Calculated properties

HSE06 hybrid DFT run on Cs3KNa2P3H3 in R3 finished: energy of mixing from CsNaPH and CsKPH in the P3m1 structure = 0.747 meV/atom